When MgNi6ZnN2 in Fm-3m is calculated with r2SCAN, the K<sub>0</sub> is 202 GPa. We ran r2SCAN+rVV10 on C11H9ClCuN9 in P21/m and found that its K<sub>0</sub> is 18 GPa. When C6H4Cl2N2NiO in P2/c is calculated with r2SCAN+rVV10, the K<sub>0</sub> is 26 GPa. We ran r2SCAN on Mg<sub>15</sub>Si in P-6m2, no. 187 and found that its K<sub>0</sub> is 42 GPa. We ran r2SCAN on AgZn<sub>8</sub> in C2/m, no. 12 and found that its K<sub>0</sub> is 96 GPa. We ran r2SCAN+rVV10 on Cd<sub>2</sub>ZnSe<sub>3</sub> in Imm2, no. 44 and found that its K<sub>0</sub> is 58 GPa. We ran r2SCAN on MoIr<sub>5</sub>Al<sub>4</sub> in P4/mmm, no. 123 and found that its K<sub>0</sub> is 268 GPa. When CaMn<sub>2</sub>AsN in Cmcm, no. 63 is calculated with r2SCAN, the K<sub>0</sub> is 74 GPa. When Sc<sub>4</sub>CS<sub>3</sub> in Cmmm, no. 65 is calculated with r2SCAN, the K<sub>0</sub> is 115 GPa. We ran r2SCAN on MgV4GaC2 in P-6m2 and found that its K<sub>0</sub> is 149 GPa. When CaNi<sub>2</sub>Ga in R-3m, no. 166 is calculated with r2SCAN, the K<sub>0</sub> is 102 GPa. When Fe<sub>8</sub>Al<sub>2</sub>Si in C2/m, no. 12 is calculated with r2SCAN, the K<sub>0</sub> is 149 GPa.